Computed values

rhombohedral Ti2GaN(11-20) slab (R3m, #160), slab thickness = 7.4 Å | HSE06 | computed bandgap 0.00 eV
Nb3B4 (Immm), (010) surface, 6.6 Å film | HSE06 | computed bandgap 0.00 eV; vs experiment: bulk Nb3B4 (Immm): band gap 0 eV (metallic, no gap)